Relaxed structures from a DFT study of a regular C-C bond near the interface of SiO2 on the polar faces of 4H-SiC (model 4)

They can include metastable forms and reference structures, such as a clean host or a free molecule. Learned potentials proposed many of the starting structures, and made any amorphous part.

A reaction's end (C92H10O63Si118), relaxed in r2SCAN:
283
Lattice="11.0972 0 0 -0.4268 11.089 0 -0.2095 -0.4619 25.8273" pbc="T T T"
C 8.88 4.117 0.639
C 10.208 9.212 0.551
C 1.642 0.39 0.706
C 9.733 1.119 0.715
C 6.707 1.912 0.682
C 0.757 3.326 0.707
C 7.173 9.957 0.688
C 4.177 10.662 0.739
C 3.764 2.57 0.826
C 5.916 4.711 0.805
C 2.942 5.53 0.775
C -0.048 6.275 0.758
C 8.041 7.028 0.785
C 5.068 7.733 0.824
C 2.179 8.557 0.761
Si 6.312 0.147 1.255
Si 0.347 1.604 1.341
Si 8.446 2.368 1.294
Si 10.589 4.565 1.338
Si 1.676 6.784 1.302
Si 9.765 7.517 1.305
Si 0.8 9.744 1.307
Si 8.916 10.455 1.258
Si 3.345 0.838 1.374
Si 2.475 3.813 1.353
Si 7.623 5.3 1.367
Si 4.641 6.002 1.36
Si 6.767 8.233 1.384
Si 5.441 3.052 1.513
Si 3.839 8.968 1.512
C 6.347 0.126 3.195
C 0.36 1.596 3.231
C 8.466 2.346 3.209
C 10.599 4.555 3.232
C 1.66 6.788 3.216
C 9.761 7.523 3.214
C 0.792 9.724 3.211
C 8.909 10.459 3.181
C 3.352 0.844 3.264
C 5.474 3.057 3.347
C 2.487 3.81 3.253
C 7.62 5.292 3.258
C 4.653 6.015 3.262
C 6.773 8.254 3.265
C 3.808 8.985 3.346
Si 9.747 1.101 3.838
Si -0.057 6.29 3.842
Si 10.181 9.238 3.847
Si 7.2 9.983 3.847
Si 1.639 0.361 3.865
Si 6.776 1.83 3.886
Si 3.756 2.571 3.911
Si 0.78 3.322 3.866
Si 8.899 4.059 3.869
Si 5.922 4.796 3.909
Si 2.929 5.54 3.862
Si 8.059 7.022 3.871
Si 5.084 7.74 3.913
Si 2.073 8.498 3.879
Si 4.227 10.725 3.896
C 9.748 1.1 5.739
C 2.928 5.542 5.749
C -0.062 6.284 5.734
C 10.181 9.243 5.74
C 7.199 9.983 5.747
C 1.644 0.366 5.754
C 6.775 1.834 5.777
C 3.772 2.576 5.785
C 0.782 3.319 5.752
C 8.899 4.054 5.756
C 5.921 4.796 5.784
C 8.052 7.018 5.759
C 5.074 7.753 5.785
C 2.069 8.505 5.76
C 4.222 10.725 5.779
Si 8.053 0.608 6.405
Si 5.065 1.353 6.423
Si 2.064 2.095 6.399
Si 10.174 2.822 6.388
Si 7.2 3.561 6.41
Si 4.206 4.305 6.395
Si 1.214 5.048 6.368
Si 9.33 5.781 6.379
Si 6.345 6.519 6.41
Si 3.355 7.269 6.385
Si 0.361 8.009 6.38
Si 8.476 8.747 6.382
Si 5.498 9.486 6.407
Si 2.506 10.231 6.392
Si 10.607 10.967 6.384
C 1.213 5.05 8.25
C -0.054 -0.113 8.282
C 8.052 0.607 8.306
C 5.065 1.352 8.326
C 2.068 2.109 8.289
C 10.169 2.82 8.286
C 7.198 3.559 8.309
C 4.207 4.302 8.279
C 9.323 5.778 8.27
C 6.332 6.514 8.296
C 3.355 7.274 8.266
C 0.362 8.011 8.272
C 8.476 8.744 8.278
C 5.498 9.486 8.308
C 2.511 10.237 8.284
Si 1.662 0.388 8.909
Si 9.755 1.096 8.937
Si 3.777 2.588 8.933
Si 0.771 3.337 8.898
Si 8.905 4.059 8.928
Si 5.907 4.782 8.923
Si 2.924 5.543 8.865
Si -0.065 6.274 8.877
Si 8.04 7.01 8.892
Si 5.058 7.757 8.917
Si 2.078 8.509 8.886
Si 10.183 9.254 8.896
Si 7.21 9.974 8.936
Si 6.776 1.838 8.954
Si 4.214 10.711 8.95
C 2.92 5.547 10.718
C -0.066 6.279 10.749
C 1.682 0.407 10.789
C 9.758 1.091 10.844
C 3.765 2.601 10.833
C 0.75 3.35 10.777
C 8.902 4.065 10.832
C 5.895 4.765 10.815
C 8.033 7.004 10.761
C 5.056 7.751 10.809
C 2.078 8.515 10.76
C 10.195 9.261 10.775
C 7.22 9.967 10.836
C 6.78 1.833 10.855
C 4.221 10.703 10.86
Si 1.648 6.779 11.336
Si 9.754 7.52 11.329
Si 0.378 1.62 11.419
Si 2.447 3.854 11.378
Si 7.593 5.28 11.425
Si 4.61 6.012 11.397
Si 6.776 8.24 11.427
Si 0.819 9.774 11.376
Si 6.373 0.098 11.491
Si 3.393 0.886 11.49
Si 8.498 2.341 11.486
Si 5.466 3.035 11.498
Si 10.595 4.597 11.482
Si 3.762 8.959 11.471
Si 8.924 10.445 11.512
C 9.736 7.534 13.145
C 2.317 3.961 13.214
C 1.65 6.792 13.171
C 0.862 9.848 13.223
C 0.399 1.637 13.28
C 7.534 5.263 13.31
C 4.581 5.977 13.271
C 6.783 8.218 13.318
C 6.402 0.071 13.393
C 3.513 0.889 13.435
C 8.553 2.347 13.404
C 5.466 2.917 13.436
C 3.753 8.885 13.43
H 3.071 3.28 13.542
C 10.564 4.657 13.487
C 8.946 10.413 13.538
Si 8.097 7.001 13.822
Si 1.721 0.454 13.921
Si 5.796 4.726 13.932
Si 2.853 5.579 13.861
Si -0.022 6.51 13.929
Si 5.1 7.65 13.919
Si 1.89 8.46 13.937
Si 10.359 9.124 13.94
Si 9.838 1.096 14.001
Si 6.89 1.807 14.009
Si 0.742 3.365 13.964
Si 8.838 4.125 14.024
Si 4.25 10.586 13.97
Si 7.183 9.898 14.066
C 4.361 2.003 14.241
H 4.991 1.399 14.897
O 3.589 2.677 15.213
C 0.373 8.032 15.162
O 8.434 6.967 15.435
O 2.786 5.551 15.497
O 5.376 7.486 15.544
O 1.512 0.504 15.557
O 10.065 1.18 15.641
O 0.763 3.095 15.608
O 5.625 4.88 15.562
O 4.294 10.454 15.615
O 7.06 1.877 15.651
O 8.584 4.34 15.657
O 6.846 9.802 15.705
H 4.18 2.88 15.952
Si 0.46 1.591 16.184
H 0.351 8.092 16.244
Si 8.448 5.738 16.497
Si 5.598 6.204 16.526
Si 5.516 10.1 16.624
Si 2.892 5.514 17.102
Si 6.765 1.787 17.233
O 7.037 6.019 17.306
O 9.773 5.74 17.411
O 6.271 0.297 17.54
O 5.505 2.779 17.514
O 4.293 6.285 17.491
O 1.439 6.077 17.565
O 0.559 1.517 17.775
O 3.241 4.091 17.815
O 4.954 9.119 17.809
Si -0.035 6.213 18.244
O 8.003 1.999 18.261
Si 4.489 3.408 18.613
O -0.348 7.777 18.563
O 10.503 10.399 19.124
Si 0.249 0.892 19.225
Si 4.594 9.613 19.326
O 3.938 -0.268 19.4
O 3.752 2.294 19.473
O 5.446 4.284 19.606
O 0.023 5.261 19.573
Si -0.018 8.967 19.608
O 10.133 1.787 19.838
Si 8.516 1.969 19.817
O 1.583 9.021 19.764
O 1.602 0.936 20.113
O 5.936 10.057 20.05
Si 3.221 0.959 20.166
O 2.243 6.482 20.244
O 4.027 8.381 20.222
O 7.947 3.385 20.41
Si 2.522 8.034 20.638
O 7.985 0.768 20.779
Si 6.452 3.89 20.834
Si 1.072 5.471 20.769
O 8.234 9.262 20.933
O 10.569 8.5 21.076
Si 7.071 10.355 21.114
O 1.798 4.164 21.4
O 5.799 2.606 21.564
O 3.676 1.057 21.73
O 8.577 6.743 21.716
O 6.529 5.151 21.842
Si 9.151 8.255 21.791
O 0.388 6.19 22.049
O 2.136 8.222 22.217
Si 4.577 2.154 22.498
O 6.568 10.08 22.632
Si 7.482 6.102 22.733
O 3.778 3.497 22.93
Si 2.442 4.37 22.895
Si 1.391 7.029 23.044
O 2.616 5.951 23.298
O 6.631 7.374 23.362
O 9.188 8.558 23.398
Si 6.248 8.938 23.741
O 5.209 1.54 23.867
O 8.222 5.165 23.873
O 4.64 9.031 23.948
O 7.652 2.542 24.044
O 2.967 -0.346 24.139
O 0.994 1.433 24.105
O 10.119 3.256 24.087
O 1.472 3.928 24.083
O -0.024 10.061 24.072
O 0.331 7.469 24.188
Si 10.37 8.681 24.514
Si 8.648 3.728 24.572
Si 1.47 0.004 24.678
Si 0.47 2.846 24.689
Si 6.267 2.272 24.855
Si 3.465 9.625 24.874
O 7.044 9.441 25.062
O 5.735 3.832 25.212
O 2.454 8.326 25.198
H 9.53 0.666 25.443
H 2.77 5.077 25.512
H -0.261 5.796 25.491
H 7.79 6.569 25.521
H 3.62 2.12 25.559
H 4.8 7.277 25.559

A reaction's end (C92H10O63Si118), relaxed in HSE06:
283
Lattice="11.0972 0 0 -0.4268 11.089 0 -0.2095 -0.4619 25.8273" pbc="T T T"
C 10.214 9.209 0.565
C 1.645 0.389 0.73
C 9.736 1.119 0.732
C 6.71 1.915 0.7
C 0.762 3.326 0.725
C 8.884 4.118 0.664
C 7.175 9.959 0.682
C 3.769 2.57 0.846
C 5.921 4.711 0.821
C 2.944 5.529 0.794
C -0.043 6.277 0.776
C 8.045 7.027 0.809
C 5.069 7.732 0.842
C 2.185 8.559 0.773
C 4.18 10.66 0.762
Si 6.316 0.147 1.267
Si 8.449 2.369 1.31
Si 1.68 6.787 1.321
Si 9.769 7.516 1.323
Si 0.804 9.741 1.323
Si 8.918 10.453 1.266
Si 3.348 0.836 1.392
Si 0.349 1.604 1.357
Si 2.478 3.812 1.37
Si 10.594 4.566 1.355
Si 7.625 5.3 1.391
Si 4.644 6 1.377
Si 6.769 8.236 1.394
Si 5.444 3.053 1.532
Si 3.84 8.966 1.532
C 6.348 0.124 3.203
C 0.361 1.594 3.244
C 8.468 2.345 3.221
C 10.6 4.553 3.246
C 1.661 6.786 3.231
C 9.762 7.52 3.228
C 0.793 9.72 3.224
C 8.909 10.456 3.188
C 3.352 0.841 3.278
C 2.488 3.807 3.266
C 7.622 5.289 3.276
C 4.654 6.012 3.275
C 6.774 8.253 3.276
C 5.475 3.055 3.363
C 3.807 8.981 3.362
Si 9.747 1.099 3.845
Si 1.639 0.357 3.872
Si 6.778 1.828 3.892
Si 3.756 2.568 3.918
Si 0.78 3.319 3.876
Si 8.901 4.056 3.88
Si 5.923 4.793 3.92
Si 2.929 5.537 3.871
Si -0.055 6.287 3.854
Si 8.059 7.02 3.879
Si 5.083 7.737 3.921
Si 2.073 8.494 3.891
Si 10.181 9.234 3.855
Si 7.2 9.981 3.853
Si 4.228 10.722 3.901
C 9.746 1.097 5.743
C -0.063 6.277 5.745
C 10.177 9.237 5.746
C 1.64 0.359 5.758
C 6.775 1.831 5.778
C 3.77 2.571 5.789
C 0.78 3.314 5.758
C 8.901 4.049 5.766
C 5.921 4.793 5.791
C 2.925 5.536 5.756
C 8.05 7.014 5.765
C 5.07 7.748 5.792
C 2.066 8.496 5.77
C 7.195 9.979 5.75
C 4.219 10.718 5.78
Si 8.05 0.603 6.404
Si 5.065 1.345 6.415
Si 2.06 2.088 6.395
Si 10.176 2.817 6.397
Si 7.2 3.557 6.411
Si 4.205 4.301 6.393
Si 1.214 5.041 6.375
Si 9.329 5.777 6.385
Si 6.343 6.517 6.411
Si 3.353 7.259 6.393
Si 0.357 8.002 6.385
Si 8.47 8.744 6.383
Si 5.495 9.481 6.407
Si 2.503 10.223 6.392
Si 10.601 10.961 6.382
C -0.069 -0.122 8.274
C 8.044 0.603 8.3
C 5.064 1.339 8.306
C 2.063 2.096 8.278
C 10.174 2.814 8.299
C 7.199 3.556 8.306
C 4.208 4.294 8.27
C 1.214 5.038 8.258
C 9.32 5.774 8.275
C 6.328 6.515 8.291
C 3.35 7.256 8.276
C 0.354 8.002 8.276
C 8.463 8.742 8.275
C 5.49 9.48 8.305
C 2.502 10.223 8.281
Si 1.645 0.374 8.886
Si 9.742 1.089 8.934
Si 6.769 1.835 8.938
Si 3.777 2.574 8.894
Si 0.782 3.327 8.911
Si 8.908 4.053 8.93
Si 5.907 4.785 8.908
Si 2.925 5.52 8.876
Si -0.066 6.263 8.88
Si 8.033 7.009 8.887
Si 5.051 7.754 8.916
Si 2.072 8.491 8.886
Si 10.169 9.245 8.886
Si 7.197 9.973 8.933
Si 4.204 10.704 8.936
C 2.927 5.503 10.741
C 1.648 0.385 10.754
C 9.731 1.085 10.838
C 6.766 1.836 10.832
C 3.778 2.566 10.764
C 0.779 3.333 10.806
C 8.911 4.058 10.833
C 5.898 4.777 10.789
C -0.062 6.261 10.751
C 8.024 7.007 10.754
C 5.045 7.755 10.808
C 2.07 8.485 10.76
C 10.171 9.249 10.761
C 7.195 9.975 10.834
C 4.2 10.697 10.843
Si 1.656 6.739 11.344
Si 9.75 7.505 11.313
Si 0.797 9.745 11.339
Si 3.351 0.87 11.43
Si 0.351 1.599 11.397
Si 5.457 3.052 11.438
Si 2.51 3.779 11.408
Si 7.6 5.282 11.408
Si 4.613 6.018 11.389
Si 6.763 8.246 11.423
Si 6.339 0.114 11.478
Si 8.467 2.341 11.48
Si 10.615 4.576 11.488
Si 3.747 8.965 11.471
Si 8.9 10.437 11.507
C 9.743 7.502 13.127
C 1.693 6.681 13.185
C 0.836 9.789 13.176
C 0.326 1.603 13.253
C 2.626 3.651 13.309
C 7.561 5.269 13.289
C 4.591 6.02 13.258
C 6.77 8.24 13.312
C 6.334 0.119 13.38
C 3.383 1.025 13.352
C 8.442 2.358 13.399
C 5.292 3.004 13.351
C 3.72 8.961 13.435
C 10.645 4.601 13.489
C 8.907 10.402 13.525
Si 1.637 0.405 13.841
C 3.765 2.57 13.765
Si 8.093 7.01 13.806
Si 0.849 3.271 13.945
Si 5.806 4.767 13.883
Si 2.926 5.445 13.87
Si -0.006 6.473 13.916
Si 5.078 7.701 13.914
Si 1.891 8.415 13.903
Si 10.341 9.095 13.917
Si 9.746 1.101 13.967
Si 6.711 1.863 14.009
Si 8.859 4.112 14.011
Si 4.174 10.737 13.956
Si 7.123 9.934 14.058
H 3.753 2.572 14.854
C 0.374 8.009 15.126
O 8.442 6.981 15.413
O 1.387 0.382 15.488
O 5.656 4.901 15.51
O 2.814 5.405 15.506
O 5.368 7.502 15.527
O 9.974 1.207 15.605
O 6.902 1.948 15.637
O 0.851 2.978 15.588
O 8.622 4.36 15.637
O 4.223 10.587 15.593
O 6.756 9.875 15.688
Si 0.379 1.508 16.139
H 0.376 8.069 16.206
H 3.052 0.832 16.544
Si 8.466 5.756 16.476
Si 5.617 6.209 16.485
Si 5.436 10.216 16.61
O 3.469 1.65 16.819
H 2.763 2.262 17.032
Si 2.914 5.499 17.113
Si 6.74 1.864 17.243
O 7.051 6.035 17.271
O 9.791 5.768 17.391
O 4.313 6.282 17.449
O 6.192 0.391 17.545
O 1.457 6.093 17.527
O 0.509 1.445 17.725
O 5.692 2.99 17.694
O 4.873 9.207 17.77
O 3.24 4.129 17.923
O 8.065 1.937 18.2
Si -0.011 6.226 18.226
O -0.321 7.785 18.561
Si 4.531 3.477 18.692
Si 0.244 0.892 19.22
O 10.517 10.399 19.153
Si 4.587 9.639 19.32
O 3.949 -0.243 19.473
O 0.055 5.266 19.547
O 3.833 2.341 19.557
Si -0.006 8.964 19.62
O 5.381 4.396 19.746
O 10.131 1.786 19.828
Si 8.506 1.954 19.772
O 1.591 9.026 19.772
O 5.969 10.01 20.011
O 1.621 0.999 20.06
Si 3.238 1.01 20.189
O 2.255 6.487 20.237
O 4.032 8.387 20.195
O 7.903 3.365 20.343
Si 2.537 8.037 20.632
O 7.972 0.759 20.747
Si 1.088 5.476 20.757
Si 6.451 3.903 20.869
O 8.253 9.274 20.951
O 10.575 8.496 21.08
Si 7.07 10.348 21.099
O 1.798 4.173 21.404
O 5.822 2.611 21.605
O 3.647 1.099 21.768
O 8.592 6.757 21.75
Si 9.162 8.268 21.808
O 6.591 5.13 21.905
O 0.393 6.196 22.028
O 2.153 8.215 22.211
Si 4.579 2.182 22.518
O 6.547 10.066 22.612
Si 7.513 6.112 22.776
O 3.791 3.533 22.935
Si 2.439 4.376 22.898
Si 1.388 7.03 23.028
O 2.599 5.952 23.308
O 6.647 7.38 23.392
O 9.203 8.579 23.41
Si 6.248 8.944 23.747
O 5.202 1.572 23.893
O 8.255 5.187 23.923
O 4.644 9.029 23.976
O 0.987 1.425 24.133
O 7.656 2.561 24.073
O 10.124 3.258 24.115
O 1.482 3.909 24.086
O -0.009 10.059 24.095
O 2.973 -0.347 24.17
O 0.337 7.47 24.178
Si 10.383 8.681 24.525
Si 8.658 3.737 24.602
Si 1.477 0.003 24.703
Si 0.475 2.844 24.706
Si 6.271 2.288 24.877
Si 3.468 9.621 24.9
O 7.035 9.458 25.07
O 5.745 3.841 25.248
O 2.454 8.33 25.231
H 9.535 0.67 25.461
H 2.766 5.075 25.531
H -0.254 5.804 25.51
H 7.796 6.558 25.546
H 3.629 2.117 25.581
H 4.798 7.279 25.578

A reaction's end (C92H10O63Si118), relaxed in HSE06:
283
Lattice="11.0972 0 0 -0.4268 11.089 0 -0.2095 -0.4619 25.8273" pbc="T T T"
C 10.21 9.21 0.564
C 1.64 0.39 0.729
C 9.732 1.121 0.732
C 6.703 1.915 0.697
C 0.756 3.328 0.725
C 8.878 4.121 0.656
C 7.171 9.956 0.685
C 3.764 2.571 0.846
C 5.916 4.711 0.816
C 2.94 5.531 0.794
C -0.046 6.279 0.777
C 8.041 7.028 0.804
C 5.066 7.734 0.843
C 2.181 8.562 0.775
C 4.176 10.663 0.762
Si 6.313 0.147 1.268
Si 8.444 2.371 1.307
Si 1.677 6.789 1.322
Si 9.765 7.519 1.323
Si 0.8 9.743 1.324
Si 8.914 10.455 1.266
Si 3.344 0.839 1.394
Si 0.345 1.606 1.359
Si 2.474 3.815 1.371
Si 10.588 4.568 1.353
Si 7.62 5.302 1.387
Si 4.641 6.002 1.376
Si 6.766 8.236 1.398
Si 5.44 3.054 1.532
Si 3.838 8.969 1.534
C 6.348 0.126 3.204
C 0.36 1.597 3.244
C 8.466 2.348 3.219
C 10.598 4.556 3.245
C 1.66 6.79 3.231
C 9.761 7.524 3.227
C 0.792 9.725 3.224
C 8.908 10.459 3.188
C 3.352 0.845 3.279
C 2.487 3.811 3.267
C 7.62 5.292 3.273
C 4.653 6.015 3.275
C 6.773 8.255 3.277
C 5.474 3.057 3.363
C 3.808 8.985 3.364
Si 9.745 1.101 3.845
Si 1.638 0.362 3.875
Si 6.777 1.83 3.895
Si 3.756 2.572 3.922
Si 0.779 3.323 3.876
Si 8.899 4.06 3.879
Si 5.921 4.796 3.921
Si 2.929 5.541 3.872
Si -0.057 6.291 3.852
Si 8.058 7.023 3.881
Si 5.084 7.74 3.923
Si 2.072 8.499 3.892
Si 10.18 9.239 3.856
Si 7.2 9.984 3.856
Si 4.228 10.727 3.906
C 9.748 1.1 5.743
C -0.063 6.284 5.741
C 10.18 9.244 5.747
C 1.644 0.367 5.761
C 6.776 1.834 5.784
C 3.772 2.576 5.793
C 0.781 3.319 5.759
C 8.899 4.054 5.762
C 5.921 4.796 5.793
C 2.928 5.542 5.756
C 8.051 7.018 5.766
C 5.075 7.753 5.792
C 2.068 8.505 5.768
C 7.199 9.983 5.753
C 4.223 10.726 5.786
Si 8.053 0.607 6.409
Si 5.066 1.353 6.428
Si 2.064 2.095 6.403
Si 10.173 2.821 6.392
Si 7.2 3.56 6.415
Si 4.206 4.305 6.399
Si 1.214 5.048 6.371
Si 9.33 5.781 6.383
Si 6.345 6.519 6.414
Si 3.355 7.269 6.388
Si 0.36 8.009 6.383
Si 8.476 8.748 6.386
Si 5.499 9.486 6.411
Si 2.507 10.232 6.396
Si 10.607 10.968 6.387
C 1.213 5.049 8.249
C -0.054 -0.113 8.281
C 8.052 0.607 8.306
C 5.066 1.351 8.327
C 2.068 2.109 8.289
C 10.169 2.819 8.287
C 7.199 3.558 8.31
C 4.207 4.301 8.28
C 9.323 5.777 8.27
C 6.332 6.513 8.297
C 3.355 7.274 8.267
C 0.361 8.011 8.272
C 8.475 8.744 8.277
C 5.499 9.485 8.309
C 2.512 10.238 8.284
Si 1.663 0.388 8.905
Si 9.755 1.095 8.936
Si 3.777 2.588 8.93
Si 0.771 3.337 8.896
Si 8.906 4.058 8.926
Si 5.907 4.781 8.921
Si 2.925 5.542 8.861
Si -0.065 6.273 8.873
Si 8.039 7.01 8.887
Si 5.058 7.757 8.914
Si 2.078 8.509 8.882
Si 10.183 9.254 8.891
Si 7.211 9.973 8.934
Si 4.215 10.71 8.948
Si 6.777 1.837 8.952
C 2.921 5.545 10.711
C -0.065 6.278 10.74
C 1.683 0.408 10.781
C 9.758 1.089 10.84
C 3.765 2.6 10.827
C 0.749 3.35 10.772
C 8.903 4.064 10.827
C 5.895 4.763 10.81
C 8.032 7.003 10.753
C 5.056 7.75 10.804
C 2.078 8.514 10.752
C 10.195 9.262 10.767
C 7.221 9.966 10.83
C 6.781 1.831 10.85
C 4.223 10.701 10.855
Si 1.649 6.778 11.323
Si 9.755 7.52 11.313
Si 0.378 1.619 11.409
Si 2.448 3.852 11.371
Si 7.594 5.28 11.415
Si 4.61 6.01 11.387
Si 6.776 8.24 11.418
Si 0.819 9.774 11.363
Si 6.373 0.096 11.483
Si 3.394 0.884 11.48
Si 8.499 2.341 11.479
Si 5.467 3.033 11.49
Si 10.596 4.598 11.477
Si 3.762 8.957 11.465
Si 8.924 10.443 11.508
C 9.736 7.535 13.126
C 2.315 3.96 13.207
C 1.651 6.792 13.155
C 0.863 9.852 13.206
C 0.399 1.637 13.267
C 7.533 5.262 13.297
C 4.579 5.975 13.259
C 6.782 8.217 13.305
C 6.404 0.069 13.382
C 3.519 0.892 13.419
C 8.556 2.347 13.395
C 5.462 2.911 13.423
C 3.748 8.881 13.418
H 3.067 3.281 13.547
C 10.565 4.662 13.474
C 8.947 10.408 13.525
Si 2.852 5.58 13.848
Si 8.099 6.999 13.804
Si 1.725 0.457 13.903
Si 0.738 3.363 13.949
Si 5.796 4.724 13.913
Si -0.022 6.514 13.907
Si 5.099 7.648 13.902
Si 1.887 8.461 13.914
Si 10.362 9.123 13.917
Si 9.84 1.092 13.984
Si 6.891 1.806 13.997
Si 8.84 4.127 14.008
Si 4.251 10.584 13.953
Si 7.182 9.895 14.054
C 4.37 1.997 14.217
H 5.003 1.384 14.863
C 0.375 8.033 15.134
O 3.607 2.66 15.187
O 8.447 6.967 15.413
O 1.514 0.503 15.537
O 5.631 4.882 15.541
O 2.786 5.548 15.483
O 5.38 7.484 15.523
O 10.068 1.169 15.62
O 7.059 1.877 15.638
O 0.758 3.086 15.589
O 8.594 4.348 15.639
O 4.292 10.451 15.596
O 6.838 9.8 15.69
H 4.192 2.87 15.925
Si 0.458 1.583 16.163
H 0.353 8.095 16.215
Si 8.458 5.744 16.477
Si 5.605 6.203 16.5
Si 5.508 10.1 16.608
Si 2.901 5.511 17.087
Si 6.766 1.782 17.22
O 7.044 6.025 17.277
O 9.779 5.747 17.395
O 6.263 0.297 17.52
O 5.515 2.78 17.505
O 4.3 6.283 17.464
O 1.448 6.067 17.555
O 0.549 1.506 17.754
O 3.258 4.096 17.806
O 4.941 9.13 17.8
Si -0.027 6.211 18.229
O 7.998 1.98 18.255
O -0.333 7.774 18.547
Si 4.501 3.408 18.603
O 10.517 10.392 19.11
Si 0.251 0.885 19.207
Si 4.592 9.61 19.323
O 3.944 -0.269 19.423
O 3.762 2.292 19.456
O 5.457 4.279 19.598
O 0.025 5.265 19.561
Si -0.015 8.96 19.598
O 10.126 1.762 19.823
Si 8.511 1.952 19.808
O 1.583 9.012 19.765
O 5.941 10.031 20.046
O 1.607 0.945 20.09
Si 3.224 0.97 20.163
O 2.241 6.474 20.247
O 4.022 8.373 20.208
O 7.947 3.37 20.396
Si 2.521 8.026 20.634
O 7.97 0.759 20.775
Si 6.462 3.891 20.826
Si 1.063 5.472 20.765
O 8.235 9.269 20.952
O 10.559 8.497 21.059
Si 7.061 10.348 21.119
O 1.773 4.164 21.407
O 5.805 2.62 21.568
O 3.67 1.089 21.728
O 8.577 6.753 21.733
O 6.548 5.154 21.827
Si 9.153 8.261 21.798
O 0.375 6.196 22.037
O 2.137 8.212 22.212
Si 4.578 2.179 22.497
O 6.549 10.069 22.633
Si 7.48 6.104 22.738
O 3.781 3.525 22.909
Si 2.428 4.368 22.893
Si 1.378 7.025 23.032
O 2.59 5.945 23.302
O 6.624 7.373 23.368
O 9.203 8.565 23.402
Si 6.238 8.934 23.751
O 5.202 1.576 23.872
O 8.208 5.166 23.884
O 4.633 9.03 23.975
O 0.964 1.421 24.132
O 7.652 2.547 24.07
O 10.119 3.276 24.11
O 1.488 3.897 24.091
O -0.013 10.054 24.093
O 2.966 -0.342 24.168
O 0.334 7.466 24.187
Si 10.377 8.677 24.524
Si 8.644 3.737 24.59
Si 1.467 0.003 24.703
Si 0.465 2.844 24.706
Si 6.264 2.284 24.872
Si 3.46 9.625 24.901
O 7.031 9.429 25.074
O 5.739 3.837 25.243
O 2.448 8.334 25.232
H 9.533 0.671 25.46
H 2.762 5.077 25.531
H -0.256 5.805 25.511
H 7.791 6.561 25.542
H 3.623 2.118 25.581
H 4.796 7.283 25.579
